Formula & Case & Functional & Silicon-silicon distance at the transition state for the bond the reaction forms [angstrom] & Saddle-point distance R(O···Si) of the bond formed in the reaction [angstrom] & TS bond length of the scissile Si-O bond [angstrom] \\
\hline
clean Si(100) p(2×2) with buckled dimers & reaction Si(OEt)4 → Si(OEt)3* + OEt* (dissociative adsorption), 1.18 nm² cell & r2SCAN+rVV10 & 2.59 & 1.76 & 1.90 \\